Calculated properties

α-cristobalite SiO2(101) with 4.9 single silanols per nm², etch step (*O)3SnF + HF(g) → (*O)2SnF2···*OH (HF adding across the Sn-O back bond; Sn in place of the reacting Si atom), 1.63 nm² cell by RPBE//r2SCAN+rVV10 (remark: not checked against measurements; a lower adsorbed state, with the proton already passed, may exist) → energy of adsorption before reaction (negative = favourable) -0.11 eV
columbium carbide [Fm$\bar{3}$m, No. 225], aluminum substitutional on carbon (Al$_{C}$), chemical-potential range limited by precipitation of the pure elements or by vacancies forming spontaneously, without other compounds as competing phases by DFT (r2SCAN) (remark: not checked against measurements) → heat of solution of bulk aluminum at the Nb-rich limit 4.77 eV, heat of solution of bulk aluminum at the C-rich limit 4.84 eV